DFT (r2SCAN) run on Ag2BaCl8 [I422] finished: formation energy per atom = -1.06 eV per atom
DFT (LDA) run on InLiO2 [I-42d] finished: effective mass of electrons = 0.31 m_0
r2SCAN+SOC run on LaPd4Au [Cmmm] finished: average DOS within approximately ±0.2 eV of the Fermi level = 0.483 states/eV per atom
DFT (LDA) run on cubic CaSiO3 perovskite [Pm-3m] finished: computed VBM–CBM gap = 4.25 eV